{"formula": "gaseous SiF3(NHtBu)", "case": "name: (tert-butylamino)trifluorosilane", "xc": "G0W0@ωB97X-D3(BJ)//ωB97X-D3(BJ)", "remark": "not checked against measurements", "binding energy of occupied level 20, counted from the highest, with levels of like energy grouped [eV]": 22.9, "binding energy of occupied level 21, counted from the highest, with levels of like energy grouped [eV]": 25.0, "binding energy of occupied level 22, counted from the highest, with levels of like energy grouped [eV]": 28.4, "binding energy of occupied level 23, counted from the highest, with levels of like energy grouped [eV]": 37.4, "binding energy of occupied level 24, counted from the highest, with levels of like energy grouped [eV]": 38.2}
{"formula": "gaseous InMeF(dmp)", "case": "name: (3-dimethylaminopropyl)fluoro(methyl)indium", "xc": "G0W0@ωB97X-D3(BJ)//ωB97X-D3(BJ)", "remark": "not checked against measurements", "binding energy of occupied level 20, counted from the highest, with levels of like energy grouped [eV]": 23.4, "binding energy of occupied level 21, counted from the highest, with levels of like energy grouped [eV]": 23.8, "binding energy of occupied level 22, counted from the highest, with levels of like energy grouped [eV]": 25.0, "binding energy of occupied level 23, counted from the highest, with levels of like energy grouped [eV]": 29.4, "binding energy of occupied level 24, counted from the highest, with levels of like energy grouped [eV]": 32.7}